Simulation summary

Q: What does DFT-r2SCAN give for monoclinic Mg₂Ag₂TeO₆ (C2/m, #12)?
A: The atomic volume is 14 Å3/atom.

Task: estimate the r2SCAN+U result for triclinic LiFeAsO₄F (P1̄, #2).
Answer: magnetic moment per atom 0.0 μB per atom

Q: What does DFT-r2SCAN give for tetragonal CdLi₂SiO₄ (P4̄2m, #111)?
A: The calculated energy gap is 3.0 eV.

Q: What does DFT-r2SCAN give for cubic PdKRb (F4̄3m, #216)?
A: The density is 3.08 g/cm3 and the E_coh is 1.79 eV/atom.

Task: estimate the DFT-r2SCAN result for monoclinic RuWV₂P₄ (P2₁, #4).
Answer: atomic volume 14 Å3/atom

Task: estimate the DFT-r2SCAN result for rhombohedral Bi₂PbCdMg₄ (R3m, #160).
Answer: density 6.25 g/cm3, signed distance to the hull of all other phases (positive above) 41 meV atom⁻¹, E_coh 2.11 eV/atom and N(EF) 0.07 per eV per atom

Q: What does r2SCAN+U give for Fe2MoO4 (I41/a)?
A: The density is 5.55 g/cm3 and the signed distance to the hull of all other phases (positive above) is 126 meV atom⁻¹.

Q: What does r2SCANh give for rhombohedral CrFeAc₂O₆ (R3̄, #148)?
A: The calculated energy gap is 2.7 eV.

Task: estimate the r2SCAN+rVV10 result for Cu2AlBS4 (Pmn21).
Answer: E_f -0.7 eV/atom

Q: What does DFT-PBE give for HfCrB4 (Cmmm)?
A: The bulk modulus K is 258 GPa.

Q: What does r2SCAN+rVV10 give for tetragonal IrCoFe₂ (P4/mmm, #123)?
A: The maximum local magnetic moment is 3.23 Bohr magnetons, the net magnetization is 2.11 T, the magnitude of the spin polarization at the Fermi level is 68 % and the lowest energy among non-FM spin configurations, referenced to FM is 123 meV per magnetic atom.

Q: What does DFT-r2SCAN give for monoclinic BaAgF₆ (C2/m, #12)?
A: The atomic volume is 15 Å3/atom.

Q: What does DFT-PBE give for Y4AsP2 (P4/mmm)?
A: The magnetic moment per atom is 0.0 μB per atom.

Q: What does DFT-PBE give for orthorhombic ThGeSi (Cmcm, #63)?
A: The density is 8.03 g/cm3, the signed distance to the hull of all other phases (positive above) is 35 meV atom⁻¹, the E_coh is 5.45 eV/atom and the N(EF) is 0.36 per eV per atom.

Q: What does G0W0@r2SCAN (with r2SCAN's spin-orbit coupling added) give for tetragonal Hg₄NaF₅ (I4/mmm, #139)?
A: The calculated min. direct gap (G0W0, incl. SOC) is 3.41 eV and the calculated offset of the smallest direct gap above the band gap in G0W0 with SOC is 1.62 eV.

Task: estimate the PBE+U result for tetragonal CrSrF₄ (I4/mcm, #140).
Answer: high-frequency relative permittivity 2.38, frequency of the lowest Γ-point optical mode 89 cm^-1 and maximum phonon frequency ω_max at Γ (with NAC) 532 cm^-1

Task: estimate the DFT-r2SCAN result for orthorhombic FeOHCl (Cmc2₁, #36).
Answer: transport spin polarization for the optimal current direction 0.0 %, max. AM spin splitting 0.00 eV, avg. altermagnetic splitting ΔE_avg 0.000 eV and energy of the lowest non-altermagnetic order relative to the lowest altermagnetic order -163.5 meV per magnetic atom

Task: estimate the DFT-r2SCAN result for Ti3ZnC2 (P63/mmc).
Answer: magnetic moment per atom 0.0 μB per atom

Task: estimate the r2SCAN+rVV10 result for cubic In₂RbCsI₆ (Fm3̄m, #225).
Answer: E_f -1.0 eV/atom

Task: estimate the DFT-r2SCAN result for tetragonal InCu₅Ti₂ (P4/mmm, #123).
Answer: magnetic moment per atom 0.2 μB per atom

Q: What does DFT-r2SCAN give for Hf3Hg (R3m)?
A: The magnetic moment per atom is 0.0 μB per atom.

Q: What does the Bethe-Salpeter equation (on r2SCAN's bands) give for monoclinic NbCsI₄Cl₂ (C2, #5)?
A: The BSE binding energy of the lowest singlet exciton is 0.836 eV, the energy of the first bright exciton relative to the lowest singlet exciton is 302 meV and the singlet–triplet exchange splitting of the lowest exciton is 354.2 meV.

Q: What does DFT-r2SCAN give for La2Tm4O9 (R-3) (remark: 4f moments left out)?
A: The magnetic moment per atom is 0.0 μB per atom.

Task: estimate the r2SCAN+rVV10 result for monoclinic HgBrCl (P2₁/c, #14).
Answer: density 5.94 g/cm3 and E_coh 1.86 eV/atom
In the lab, HgBrCl (phase not stated) shows a density of 5.72 g/cm³.